Computed values

formula	space group	case	method	result
ordered Cu3Ta0.5Nb0.5S4	P-4m2	-	HSE	bandgap calculated with spin–orbit coupling (SOC) 2.70 eV; crystal density 4.38 g/cm³; formation energy ΔEcp relative to the most competing phases 0 meV/atom
Ag3Bi2Cs3	R-3m	gap: HSE06, wavelength: 589, thickness: 500	HSE06, changed by as much as spin-orbit coupling changes PBE's	bandgap calculated with spin–orbit coupling (SOC) 1.39 eV